First-principles data

Calculations on Sr2La2O5 [Cmcm] with DFT-r2SCAN yield an ε_∞ (r2SCAN) of 3.86. With DFT-r2SCAN, we obtain for spinel Rh₂MgO₄ [Fd3̄m] an ε_∞ (r2SCAN) of 6.06. With DFT-r2SCAN, we obtain for HgNa₂O₂ [I4/mmm] an ε_∞ (r2SCAN) of 3.49. Calculations on tetragonal WBaO₄ with DFT-r2SCAN yield an ε_∞ (r2SCAN) of 3.27. With DFT-r2SCAN, we obtain for monoclinic GeP an ε_∞ (r2SCAN) of 11.24. With DFT-r2SCAN, we obtain for Zn₂SrTe₃ [Cc] an ε_∞ (r2SCAN) of 7.08. With DFT-r2SCAN, we obtain for CaGeO₃ perovskite [Pnma] an ε_∞ (r2SCAN) of 4.08. With DFT-r2SCAN, we obtain for zircon-type VScO₄ [I4₁/amd] an ε_∞ (r2SCAN) of 4.67. With DFT-r2SCAN, we obtain for Li₁₂Na₃CsSi₄O₁₆ [I4/m] an ε_∞ (r2SCAN) of 2.61. Calculations on Ga₂Sr₃P₄ [C2/c] with DFT-r2SCAN yield an ε_∞ (r2SCAN) of 8.18. Calculations on Cd₂MgS₃ [Cmc2₁] with DFT-r2SCAN yield an ε_∞ (r2SCAN) of 4.75. Calculations on HgRb₆Se₄ [P6₃mc] with DFT-r2SCAN yield an ε_∞ (r2SCAN) of 3.89.